Simulation summary

Nb5Ru6Pd intermetallic in Immm, (001) surface plane, 6.4 Å film / DFT-HSE06 / calculated energy band gap 0.00 eV
Ti2NbAl9 intermetallic in Immm, (001) surface plane, 17.2 Å film / HSE12s / calculated energy band gap 0.00 eV
Y3In2N5 in Immm / DFT-HSE06 / calculated energy band gap 1.77 eV
ordered Sr0.5Ca0.5ZnCl4 in I-4 / HSEsol / calculated energy band gap 5.89 eV